crystal; space group; functional; remark; E_form [eV atom⁻¹]; experimental value
PdAgN2; R-3m; LDA; doubtful: it includes the strain energy of another functional's geometry; 0.73; -
Ti3Se (titanium selenide); No. 167; vdW-DF2; -; -0.11; -
LaLuPS; R3m; PET-OMAD-S (machine-learned potential); -; -1.75; -
LaRhH6 (lanthanum rhodium hydride); No. 166; RPA@r²SCAN; doubtful: it includes the strain energy of another functional's geometry; -0.42; -
ZrIr2As2; I4/mmm; PBEsol; -; -0.26; -
InSbS3; No. 31; r²SCAN+D3(BJ); -; -0.53; -
B4P2BiSb; No. 115; PET-OMAD-S (machine-learned potential); -; 0.22; -
Na2CdOTe; No. 123; r²SCAN+D3(BJ); doubtful: it includes the strain energy of another functional's geometry; -1.20; -
intermetallic AlTi; No. 67; PET-OMAD-S (machine-learned potential); -; -0.19; AlTi (P4/mmm): formation enthalpy = -75 kJ/mol (298 K)
Rh2CuSn; P4/mmm; r²SCAN-L; -; -0.24; -
IrRhP2S2; P21; MACE-MPA-0 (machine-learned potential); -; -0.73; -
CuAu2AsS4; I-42m; PBEsol; -; 0.00; -
Li2SrPbAs2 (lithium strontium lead arsenide); No. 164; SevenNet-l3i5 (machine-learned potential); -; -0.72; -
Co5Ir; C2/m; PBEsol; -; 0.05; -
Ag2AlGaS2Te2; P1; rev-vdW-DF2; -; -0.50; -
intermetallic LiPtGa; No. 194; PBEsol; -; -0.68; -